Simulation summary

## Ba2LaO2(AsO4) (space group Amm2, orthorhombic)
DFT-HSE06 results
formation energy: -2.6 eV/atom

## BaRh4Ge2Sb (space group P4/mmm, tetragonal)
DFT-r2SCAN results
formation energy: -0.7 eV/atom

## hafnium monosilicide (space group Pm-3m, cubic)
DFT-r2SCAN results
formation energy: -0.2 eV/atom
lab value: HfSi (Pnma): formation enthalpy = -142.26 kJ/mol

## Ag7Fe2O2Cl9 (space group I4/mmm, tetragonal)
DFT-r2SCAN results
formation energy: -0.9 eV/atom

## TlLu2S2I3 (space group Imm2, orthorhombic)
DFT-PBE results
formation energy: -1.4 eV/atom

## KBiP2O7 (space group Cmcm)
DFT-r2SCAN results
formation energy: -2.2 eV/atom

## SrBe2N2 (space group P-3m1, trigonal)
r2SCAN+rVV10 results
formation energy: -1.0 eV/atom

## HgSc2Se4 (space group P-3m1)
r2SCAN+rVV10 results
formation energy: -1.4 eV/atom